DFT results

[HSE12s] Pt₃IrSr₂Ge₄ in P4̄m2: average DOS within approximately ±0.4 eV of the Fermi level = 0.341 states/eV per atom
[r2SCAN meta-GGA] NiCrGe in Cmcm, neutral Ni antisite on the Cr site, 24-atom host supercell (remark: doubtful): average DOS within approximately ±0.4 eV of the Fermi level = 0.443 states/eV per atom, spin polarization near EF = -4.80 %, net spin magnetization integrated over the cell = 4.532 Bohr magnetons, highest spin moment of any atom = 3.258 Bohr magnetons
[DFT-LDA] Ge2SiC in Pm, neutral Ge vacancy (site 2 of 6), 24-atom cell: average DOS within approximately ±0.4 eV of the Fermi level = 0.155 states/eV per atom
[HISS] Ga₅Ru₂Ca in C2/m: average DOS within approximately ±0.4 eV of the Fermi level = 0.307 states/eV per atom